Computed values

In the lab, unstrained AgGaO2 (β, cristobalite structure, Pna21) shows a band gap of 2.18 eV. When 2H-AgGaO2 (-3.6% (0001) biaxial strain) is calculated with HSE06@PBE, the calculated smallest direct gap is 3.138 eV. We ran DFT-PBE on Zn4SbB3O10 (Cm, No. 8) (uniaxially strained by +1% along [100]) and found that its volume is 12.0 Å³ per atom. We ran rVV10 on Ge2BiGaTe5 (P3m1) and found that its formation energy is -0.14 eV per atom. When MnP4 (I4/mmm) (started as I4/mmm) is calculated with DFT-PBEsol (remark: not the ground state), the density of states within about 0.2 eV of the Fermi level is 0.506 states/eV per atom, the spin polarisation near the Fermi level is -10.75 % and the largest spin moment on one atom is 1.648 μB.